Q: What does hybrid DFT (HSE06) give for V3Al in P4/mmm?
A: The density of states within about 0.4 eV of the Fermi level is 0.525 states/eV per atom.

Q: What does DFT-PBEsol give for the neutral point defect Hᵢ in Ca₆InO₈ in Fm3̄m (supercell size: 30 atoms)?
A: The density of states within about 0.4 eV of the Fermi level is 0.507 states/eV per atom.

Q: What does DFT-PBEsol give for N₈Nb₇Ta in P6̄m2?
A: The density of states within about 0.4 eV of the Fermi level is 0.206 states/eV per atom, the highest zone-centre vibration of the computed cell is 663.0 cm⁻¹ and the energy of mixing from NbN and TaN in the P63/mmc structure is -1.942 meV/atom.

Task: estimate the revTPSS result for P substituting for N (next to 6 Sc) in ZrSc3N4 in Pm-3m (1 in 16).
Answer: density of states within about 0.4 eV of the Fermi level 0.156 states/eV per atom

Q: What does r2SCAN+SOC give for the point defect Sr_La (6-fold site) in AlB₂La₃Pt₉ in P3̄m1 (1 in every 6 substituted)?
A: The density of states within about 0.4 eV of the Fermi level is 0.218 states/eV per atom.

Task: estimate the MS-B86bl result for B₂Ru₃Tb in P6/mmm.
Answer: density of states within about 0.4 eV of the Fermi level 0.920 states/eV per atom, spin polarisation near the Fermi level -28.02 % and largest spin moment on one atom 5.884 μB

Task: estimate the rev-vdW-DF2 result for D022 titanium trialuminide.
Answer: density of states within about 0.4 eV of the Fermi level 0.465 states/eV per atom

Q: What does DFT-PBEsol give for the point defect Zn_Ir in A15 IrMo₃ (1 in every 8 substituted)?
A: The density of states within about 0.4 eV of the Fermi level is 0.990 states/eV per atom.

Task: estimate the HSE06+D3(BJ) result for NbS₁₀W₄ in Cm.
Answer: density of states within about 0.4 eV of the Fermi level 0.176 states/eV per atom

Q: What does LAK give for GeNi₂PdPtSi₃ in Pm?
A: The density of states within about 0.4 eV of the Fermi level is 0.292 states/eV per atom.

Task: estimate the MS-B86bl result for I₄Pd₂SeTe in Pm.
Answer: density of states within about 0.4 eV of the Fermi level 0.226 states/eV per atom

Task: estimate the DFT (r2SCAN) result for the point defect Sb_Te (next to 3 Ta) in Hf₂S₄TaTe₂ in P3m1 (1 in every 8 substituted).
Answer: density of states within about 0.4 eV of the Fermi level 0.329 states/eV per atom

Q: What does DFT (LDA) give for Ag₆Mg₇Rh₂Sc in I4mm?
A: The density of states within about 0.4 eV of the Fermi level is 0.322 states/eV per atom and the energy of mixing from Sc4RhAg3 and Mg4RhAg3 in the P4/mmm structure is -30.30 meV/atom.

Task: estimate the r2SCAN+SOC result for the neutral point defect v_La in As₄La₂MgPd₃ in P4̄m2 (supercell size: 40 atoms).
Answer: density of states within about 0.4 eV of the Fermi level 0.347 states/eV per atom

Task: estimate the r2SCAN+D3(BJ)-ATM result for Ba₂S₄V in P2₁/m.
Answer: density of states within about 0.4 eV of the Fermi level 0.269 states/eV per atom, spin polarisation near the Fermi level 99.36 % and largest spin moment on one atom 0.910 μB

Task: estimate the DFT (r2SCAN) result for BaMg4GeSi2 in P4/mmm.
Answer: density of states within about 0.4 eV of the Fermi level 0.141 states/eV per atom

Q: What does WC give for Al₄NbTi in Pm?
A: The density of states within about 0.4 eV of the Fermi level is 0.446 states/eV per atom.

Task: estimate the DFT (r2SCAN) result for YZn₄Zr in F4̄3m.
Answer: density of states within about 0.4 eV of the Fermi level 0.897 states/eV per atom

Task: estimate the hybrid DFT (HSE06) result for the neutral point defect v_Co in Al₆CoNi₃Ru₂ in P3m1 (supercell size: 48 atoms).
Answer: density of states within about 0.4 eV of the Fermi level 0.340 states/eV per atom

Task: estimate the HSE06+D3(BJ) result for the point defect Cd_Ag in AgS₂ in Fmmm (1 in every 10 substituted).
Answer: density of states within about 0.4 eV of the Fermi level 0.142 states/eV per atom

Task: estimate the DFT-PBEsol result for the neutral point defect Ag_Ni in AgF₈Ni₂Zn in Cmmm (supercell size: 24 atoms) (remark: not the ground state).
Answer: density of states within about 0.4 eV of the Fermi level 0.579 states/eV per atom, spin polarisation near the Fermi level -17.52 %, net spin moment of the cell 5.163 μB and largest spin moment on one atom 1.713 μB

Task: estimate the rVV10 result for the neutral point defect W_Mo (site 2 of 2) in Mo₂S₈TiW in P3m1 (supercell size: 36 atoms).
Answer: density of states within about 0.4 eV of the Fermi level 0.165 states/eV per atom

Task: estimate the WC result for Mo3WAu8 in Imm2.
Answer: density of states within about 0.4 eV of the Fermi level 0.816 states/eV per atom

Q: What does DFT (r2SCAN) give for Cu₄Ga₂ScTi in P4/mmm?
A: The density of states within about 0.4 eV of the Fermi level is 0.503 states/eV per atom, the spin polarisation near the Fermi level is 25.72 % and the largest spin moment on one atom is 0.686 μB.

Q: What does DFT-PBEsol give for a neutral Sr vacancy (12-fold site) in Sr3La3Si4 in C2 (30-atom cell)?
A: The density of states within about 0.4 eV of the Fermi level is 0.762 states/eV per atom.

Task: estimate the DFT-PBEsol result for a vanadium substitutional on Mn in theta-manganese mononitride in I4/mmm (1 in every 16 substituted).
Answer: density of states within about 0.4 eV of the Fermi level 0.559 states/eV per atom, spin polarisation near the Fermi level -3.53 % and largest spin moment on one atom 2.737 μB

Q: What does HSE06+D3(BJ) give for the point defect Te_Ta (site 1 of 2) in 4Hb-tantalum disulfide (Te doping level: 25%)?
A: The density of states within about 0.4 eV of the Fermi level is 0.376 states/eV per atom.

Task: estimate the r2SCAN+SOC result for C₂SiZr₄ in Cmcm.
Answer: density of states within about 0.4 eV of the Fermi level 0.453 states/eV per atom

Task: estimate the v2-sregTM result for MnPd14Ga in P4/mmm.
Answer: density of states within about 0.4 eV of the Fermi level 1.140 states/eV per atom, spin polarisation near the Fermi level -0.96 % and largest spin moment on one atom 3.921 μB

Task: estimate the DFT-PBEsol result for the point defect Pb_Al in Al₂La₃O₇ in I4/mmm (1 in every 8 substituted).
Answer: density of states within about 0.4 eV of the Fermi level 0.132 states/eV per atom

Q: What does DFT-PBEsol give for the neutral point defect W_Nb in C₄NbTi₂W in R3̄m (supercell size: 32 atoms)?
A: The density of states within about 0.4 eV of the Fermi level is 0.342 states/eV per atom.

Q: What does r2SCAN-L give for the neutral point defect v_P in BPTa₂ in P6₃/mmc (supercell size: 32 atoms)?
A: The density of states within about 0.4 eV of the Fermi level is 0.281 states/eV per atom.